{"compound": "Zr2N2Se", "space_group": "P63/mmc", "method": "a thermal average over PBEsol's bands (fitted to HSE06's, with spin-orbit coupling)", "HSE06 hole conductivity mass m*_cond [mₑ]": 0.559}
{"compound": "Cu2InAlO4", "space_group": "P-3m1", "method": "a thermal average over PBEsol's bands (fitted to HSE06's)", "HSE06 hole conductivity mass m*_cond [mₑ]": 2.715}
{"compound": "Cs3ErS3", "space_group": "C2/m", "method": "a thermal average over PBEsol's bands (fitted to HSE06's)", "HSE06 hole conductivity mass m*_cond [mₑ]": 4.704}